DFT results

r2SCAN run on orthorhombic LuGe [Cmcm] finished: bulk modulus B_0 = 90 GPa
PBEsol run on cubic Rb2O [Fm-3m], fixed K2O cell finished: bulk modulus B_0 = 57 GPa
r2SCAN run on tetragonal MoCr7 [I4/mmm], under an applied pressure of 6 GPa finished: bulk modulus B_0 = 298 GPa
WC run on tetragonal MgCu2TiTe4 [I-42m] finished: bulk modulus B_0 = 55 GPa